- hafnium oxide in #29, defect pair of a Mg dopant on a Hf site and a N dopant on an O site (MgHf–NO), charge +2, spin 1/2, on the O site with 3 Hf at a mean 2.10 Å, about C1 symmetry, nucleus: Mg with 6 O at 1.93 to 2.36 Å and 1 N at 2.29 Å, part of the defect, 2.29 Å from the atom with the most spin: r2SCAN on HSE06 geometries (remark: the electron may be partly the host's own; the isotropic part lacks core polarization) isotropic ²⁵Mg hyperfine coupling a 1.72 MHz, axial ²⁵Mg hyperfine coupling b (A∥ = a + 2b) 0.17 MHz
- the reaction Rh(EtCp)* → Rh(cyclo[C(CHCH3)CHCHCHCH])* + H* on Rh(100): rev-vdW-DF2 (remark: this method missed its lab check) activation barrier from the adsorbed reactant 0.84 eV
- gas-phase abstraction Ru(EtCp)2 + F → Ru(cyclo[C(CH2CH2)CHCHCHCH])(EtCp) + HF: PBE0-D3(BJ)//ωB97X-D3(BJ) (remark: the same calculation in ωB97M-V missed its lab check on transition metals' reaction enthalpies) reaction enthalpy at 298 K -141.6 kJ/mol
- amorphous In-Ga-Zn-O (In:Ga:Zn = 1:2:1), O atom (bonded to 1 In, 1 Ga and 1 Zn; 2.97 Å from the defect) at interstitial H (charge +1; as a hydroxyl; nearest metals Zn at 2.3 Å, In at 2.4 Å, Ga at 2.6 Å, In at 2.6 Å and Ga at 2.8 Å): DFT-r2SCAN (remark: not checked against measurements; a learned potential made the glass; without the cell's charged background, about 0.2 eV higher per unit of positive charge; with the core hole its sign may differ) initial-state O 1s binding-energy shift (relative to its element's mean in the defect-free film) -0.21 eV, initial-state O 1s binding-energy shift (relative to the same atom without the defect) 0.10 eV
- substitutional W at the Ir site of the Σ5 (310)[001] symmetric tilt grain boundary in CsCl-type IrAl, one solute per 0.85 nm² of boundary area: DFT-r2SCAN (remark: not checked against measurements) free-surface segregation energy from a substitutional site in bulk IrAl (negative if bound) (solute at its most stable site on either fracture surface) 0.18 eV
- the (44-81) twin boundary in WC-type TaN: PBEsol + Landauer transport (remark: the same calculation in r2SCAN missed its lab check on pure metals' clean boundaries; a lower structure may exist; sensitive to the cell, as the crystal has few channels) specific resistance of one spin channel alone (spin up) 127 fΩ m², specific resistance of one spin channel alone (spin down) 122 fΩ m²
- ZnF2(110) slab with one more ZnF2 unit, ligand transfer F* + TiCl4 → Cl* + TiFCl3, which hands Cl to the added Zn atom (originally bonded to 5 F), 1.65 nm^2 surface supercell: RPBE//r2SCAN+rVV10 (remark: not checked against measurements) adsorption energy before reaction (negative if bound) -0.47 eV, reaction energy (from the separated reactants to the adsorbed products, before desorption) -0.47 eV, reaction energy (from the separated reactants to the separated products, in the surface's lowest form found) -0.58 eV
- amorphous Si3N4 with 4.3 NH2 and 4.3 NH per nm², reaction N-H* + Hf(NMe2)4 → N-Hf(NMe2)3* + HNMe2 (first ligand exchange), 1.16 nm² cell: RPBE//r2SCAN+rVV10 (remark: r2SCAN+rVV10 missed its lab check on barriers; its edge-sharing tetrahedra may be unusually reactive; one patch of a glass that a learned potential made; the path ends above the lowest product, and the step's own rise may be far lower) overall barrier (largest rise from any state to a later one, desorption included) 1.43 eV
- 8-formula-unit SrTiO3 perovskite supercell with 2 Ba substituted for Sr and 2 Zr for Ti, one SQS, cell shape and volume relaxed to zero stress, space group Cc: DFT (LDA) (remark: not checked against measurements) calculated band gap 2.27 eV
- gaseous ReH, name: rhenium monohydride: binary-encounter-Bethe (BEB) theory on G0W0 levels//ωB97X-D3(BJ) (remark: not checked against measurements) peak total electron-impact ionization cross section 7.81 Å², electron energy at the peak of the ionization cross section 56 eV
- Cl-decorated (10-13)[1-210] symmetric tilt grain boundary in hcp Ru, on Ru sites, solute coverage 2.25 atoms/nm²: r2SCAN + Landauer transport (remark: this method missed its lab check on pure metals' clean boundaries; may not be converged) specific resistance added to the clean boundary's 0.161 fΩ m², specific resistance 0.480 fΩ m², mean electron reflection probability 45.7 %, Landauer conductance per area 0.9536 ×10¹⁵ S/m²
- a bilayer of HfSSe (Se-Hf-S from the bottom) on HfSSe (S-Hf-Se from the bottom) sliding from AbC AcB to AbC BaC stacking, sites lettered from the bottom, anions in capitals: r2SCAN+rVV10 (remark: not checked against measurements) lattice constant (fixed at the lone layer's) 3.687 Å, magnitude of the electrostatic potential step across a lone HfSSe layer on this lattice 0.055 V, change in the electrostatic potential step (vacuum above minus below) -130.9 mV, switchable 2D polarization (half the magnitude of the change in the vertical dipole per area) 0.580 pC/m, interlayer binding energy 16.64 meV/Å², sliding barrier 12.86 meV per unit cell
- organosilicate glass (SiCOH) with one methyl group to three Si (modelled as Si30C10O55H30), reaction Si-CH3 + H2S → Si-SH + CH4 of one molecule with one Si-CH3 bond, at one 1.84 Å bond picked for a low product, with the attacked Si bonded to 3 O and 1 C, and the leaving C to 3 H and 1 Si at angles of 110°, 111° and 112° to the bond, with the molecule beside it, before it reacts: r2SCAN+rVV10 (remark: the glass is a bond-switching model) Bader charge of the attacked Si 3.15 e, Bader charge of the leaving C -0.82 e, Bader charge of the molecule's S 0.05 e, Bader charge of the transferred H -0.02 e
- amorphous oxide of In and Zn in the atomic ratio 1:5, O atom (neighbours Zn at 1.93 Å (which has 4 O), Zn at 1.97 Å (4 O), Zn at 1.98 Å (4 O), Zn at 2.04 Å (4 O)), defect-free quenched configuration #3: DFT-r2SCAN (remark: not checked against measurements; a learned potential made the glass) initial-state O 1s binding-energy shift (relative to its element's mean in the defect-free film) 0.12 eV
- amorphous oxide of In and Zn in the atomic ratio 5:1, O atom (bonded to 4 In at 2.09 to 2.39 Å) (the higher in coupling of 2 such), defect-free quenched configuration #3: r2SCAN with semicore states (remark: such values missed their lab check; a learned potential made the glass) quadrupole coupling C_Q of ¹⁷O 2.43 MHz
- m-zirconia, Mg dopant on a Zr site (MgZr), charge -2, C1 symmetry, atom: the defect's Mg, with 7 O as neighbours: DFT-r2SCAN on-site force constant (stiffest axis, with all other atoms held) 8.71 eV/Å², on-site force constant (middle axis, with all other atoms held) 7.01 eV/Å², on-site force constant (softest axis, with all other atoms held) 5.92 eV/Å²